Crystal	Space group	Method	Energy of mixing from TiRu2Ge and TiRu2Sn in the Fm-3m structure [meV/atom]
Ti2Ru4SnGe	P4/mmm	r2SCAN	15.35
SnRu8Ti4Ge3	Pm-3m	r2SCAN	12.56